DFT results

PET-MAD-S 1.6+D3(BJ) (machine-learned potential) gives Cd3Zn3SeTe5 (P3m1) (+2% uniaxial strain along [0001]) (remark: without LO-TO splitting) a highest phonon wavenumber at q = 0 (without LO–TO splitting) of 217 cm-1.